First-principles data

Calculations on a C atom (bonded to O and 2 C, and to N of the surface) of intact adsorbed hexafluoroacetylacetone (enol) on clean AlN(10-10) surface (coverage 1.08 per nm²) with r²SCAN ΔSCF on r²SCAN+rVV10 geometries (remark: its lab check passed, but had no case like this; at best metastable, as a reacted form is lower) yield a C 1s core ionization energy (relative to the vacuum level of the surface with no adsorbate, calibrated using one experimental peak) of 293.32 eV.